MnScAsO (P4/nmm, tetragonal), (1 0 0) surface plane, outermost layer MnScAsO, subsurface MnScAsO by r2SCAN → atom-projected moment m of the Mn atoms closest to the surface 3.90 μB
Mn2Ni4GaAl (P4/mmm), (112) surface, ending in Mn2Ni4GaAl over Mn2Ni4GaAl by r2SCAN → atom-projected moment m of the Ni atoms closest to the surface 0.48 μB, atom-projected moment m of the Mn atoms closest to the surface 3.92 μB
Co2Mn (Cmcm, orthorhombic), (0 0 1) surface plane, outermost layer Co2Mn, subsurface Co2Mn by r2SCAN → atom-projected moment m of the Mn atoms closest to the surface 3.76 μB, atom-projected moment m of the Co atoms closest to the surface 1.98 μB
Mn(H2PO4)2·2H2O (P21/c, monoclinic), (1 0 0) surface plane, outermost layer a half layer of O, subsurface H by r2SCAN+U+rVV10 → atom-projected moment m of the Mn atoms closest to the surface 4.24 μB
C14H16CuN6S2 (Cmc21, orthorhombic), (0 1 0) surface plane, outermost layer N, subsurface 2 H by r2SCAN+rVV10 → atom-projected moment m of the Cu atoms closest to the surface 0.65 μB
SrRuO3 (P21/m), (11-1) surface, ending in O over O and Ru by r2SCAN → atom-projected moment m of the O atoms closest to the surface 0.34 μB, atom-projected moment m of the Ru atoms closest to the surface 0.08 μB
Au2NpSi2 (I4/mmm, tetragonal), (1 0 3) surface plane, outermost layer Au, subsurface Si by r2SCAN → atom-projected moment m of the Np atoms closest to the surface 3.74 μB
SrVB2O6 (P-1, triclinic), (1 0 -1) surface plane, outermost layer O, subsurface a half layer of Sr and B by r2SCAN+U → atom-projected moment m of the V atoms closest to the surface 0.79 μB
Zn2FeAl3O8 (R-3m), (01-12) surface, ending in half a plane of Al2O4 over Zn by r2SCAN+U → atom-projected moment m of the Fe atoms closest to the surface 3.88 μB
gamma-cupric molybdate, (0 1 -1) surface plane, outermost layer 3 O, subsurface 3 Mo by r2SCAN → atom-projected moment m of the Cu atoms closest to the surface 0.62 μB
MnY2S4 (Cmc21, orthorhombic), (0 1 0) surface plane, outermost layer S, subsurface S and Y by r2SCAN → atom-projected moment m of the Mn atoms closest to the surface 4.10 μB
Rh2O3(II)-type Fe2O3 (Pbcn), (001) surface, ending in half a plane of O over O and Fe by r2SCAN+U → atom-projected moment m of the Fe atoms closest to the surface 3.73 μB
Co2P2O7 (dicobalt diphosphate) (P-1, triclinic), (0 0 1) surface plane, outermost layer 2 O, subsurface Co by r2SCAN+U → atom-projected moment m of the Co atoms closest to the surface 2.56 μB
CuCaBaO3 (C2/m, monoclinic), (1 0 0) surface plane, outermost layer BaCaO2, subsurface Cu2O2 by r2SCAN → atom-projected moment m of the Cu atoms closest to the surface 0.42 μB
Mn2MoB4 (Immm, orthorhombic), (1 1 2) surface plane, outermost layer B, subsurface MnB by r2SCAN → atom-projected moment m of the Mn atoms closest to the surface 2.91 μB
GdB6 (gadolinium hexaboride) (Pm-3m, cubic), (1 1 1) surface plane, outermost layer 3 B, subsurface Gd by r2SCAN → atom-projected moment m of the Gd atoms closest to the surface 6.96 μB
Ga2MnTeO8 (Cmmm, orthorhombic), (0 1 0) surface plane, outermost layer 2 O, subsurface MnGa2TeO4 by r2SCAN+U → atom-projected moment m of the Mn atoms closest to the surface 2.65 μB
CuMg2P2O8 (P-1, triclinic), (0 1 1) surface plane, outermost layer Mg, subsurface O by r2SCAN → atom-projected moment m of the Cu atoms closest to the surface 0.69 μB
TlZnGd (P63/mmc, hexagonal), (10-12) surface plane, outermost layer ZnTl, subsurface 2 Gd by r2SCAN → atom-projected moment m of the Gd atoms closest to the surface 7.20 μB
TmCoSn (Pnma), (100) surface, ending in Tm over Co by r2SCAN (remark: 4f moments left out) → atom-projected moment m of the Co atoms closest to the surface 1.52 μB
CrScC2 (P63/mmc, hexagonal), (10-10) surface plane, outermost layer Cr (out of CrC2), subsurface 2 C (out of CrC2) and 2 Sc by r2SCAN → atom-projected moment m of the Cr atoms closest to the surface 2.47 μB
SrMnO3 (strontium manganese trioxide) (C2221, orthorhombic), (0 0 1) surface plane, outermost layer a half layer of SrO, subsurface O and Mn by r2SCAN+U → atom-projected moment m of the Mn atoms closest to the surface 2.32 μB
CrSnGeO6 (P42nm), (100) surface, ending in 2 O over O by r2SCAN+U → atom-projected moment m of the Cr atoms closest to the surface 1.59 μB
Ba2RuF8 (C2/m), (110) surface, ending in F over Ba by r2SCAN → atom-projected moment m of the Ru atoms closest to the surface 1.14 μB